At the HISS level, oxygen interstitial close to the amorphous HfO2/amorphous In3GaZn2O8 interface (5.8 Å into the amorphous In3GaZn2O8 from interface 2, bonded to 1 O at charge +2, bonded to 1 Ga + 2 In + 1 Zn at charge -2, Fermi level at the VBM of amorphous In3GaZn2O8, against O2 molecules) (remark: one site in one model; the defect moves or rebonds away from this site; its depth differs with its charge; not checked against measurements) shows a formation energy (charge -1) of 3.58 eV.